Simulation summary

Ca7Mg4AuO12 (Cm) / PBE0 / D<sub>calc</sub>: 4.34 g/cm^3 / decomposition energy ΔE<sub>d</sub> (compound minus competing phases): 139 meV/atom
Ba<sub>2</sub>F<sub>5</sub> (Ibam, No. 72) / r2SCAN+rVV10 (remark: the magnetic order is undecided) / site magnetic moment (max.): 0.34 μ_B / spontaneous magnetization: 0.10 T / magnitude of the spin polarisation P at the Fermi energy: 100 % / energy of the lowest non-ferromagnetic order relative to the ferromagnetic state: 0.0 meV per magnetic atom